DFT results

Calculations on the etch step (*O)3SiBr + HCl(g) → (*O)2SiBrCl + *OH (HCl breaking the Si-O back bond) on hydroxylated α-cristobalite SiO2(101) (4.9 OH/nm², single silanols) (1.63 nm² cell) with RPBE//r2SCAN+rVV10 (remark: not checked against measurements) yield an E_ads of the reactant (negative if bound) of -0.07 eV, a ΔE_rxn from isolated reactants to product of 1.37 eV and a product energy relative to the separated reactants at the best site found of 0.57 eV. With rev-vdW-DF2//r2SCAN+rVV10, we obtain for the etch step (*Si)2(*SiH)SiH + Br2(g) → (*Si)2(*SiH)SiBr + HBr(g) (Br2 replacing H) on (2×1) Si(100) with H on every dimer atom, one each (1.18 nm² cell) (remark: not checked against measurements) a reactant adsorption energy before reaction (negative means binding) of -0.39 eV. Calculations on the reaction In(CH3)3(g) → In(CH3)2* + CH3* (dissociative adsorption; In(CH3)2 goes to the As atom and CH3 to the Ga atom) at a threefold atom at the trench's edge and the dimer atom that it bears (bare Ga and bare As) on bare GaAs(001)-β2(2×4) (2.55 nm² cell) with ωB97M-V//r2SCAN+rVV10 (remark: not checked against measurements) yield a reactant adsorption energy (negative if bound) of -0.75 eV and an energy of reaction, from isolated reactants to product of -1.89 eV. With r2SCAN+rVV10, we obtain for the reaction O-H* + Si2Cl6 → O-Si(SiCl3)Cl2* + HCl (first ligand exchange; SiCl3 = trichlorosilyl) on amorphous InGaZnO4 with an areal OH density of 6.9 groups/nm² (1.16 nm² cell) (remark: not checked against measurements; a more strongly bound state lies off this path; one patch of a glass that a learned potential made) a reactant adsorption energy (negative if bound) of -1.35 eV.